Simulation summary

- AuTe2F [Cm]: r²SCAN+rVV10 real dielectric function ε$_1$(633 nm) 9.9, imaginary relative permittivity (2nk) at 633 nm 14
- Sc$_2$MgRh$_4$Al [P4/mmm, no. 123]: DFT (r2SCAN) ω$_p$ 4.60 eV, RMS Fermi velocity 6.25 ×10⁵ m/s, figure of merit ρ$_{0λ}$ 15.3 ×10⁻¹⁶ Ω m², smallest intraband plasma frequency 4.58 eV, largest intraband plasma frequency 4.63 eV, electrical resistivity times electron mean free path (ρ·λ) for transport along the best axis 15.2 ×10⁻¹⁶ Ω m²
- Zr$_2$PdSb [P2$_1$/m, no. 11]: DFT (r2SCAN) mean atomic volume 21.2 Å³ per atom
- CaAu$_{10}$Zn$_2$ [Fmmm, no. 69]: DFT (r2SCAN) real dielectric function ε$_1$(633 nm) -16, imaginary relative permittivity (2nk) at 633 nm 11